First-principles data

SOCl2 (P21/m) | HSE06+D3(BJ) | computed minimum vertical band gap: 4.969 eV
double perovskite NbScBa$_{2}$O$_{6}$, pressure: 16 GPa | PBE0 | computed energy gap: 5.15 eV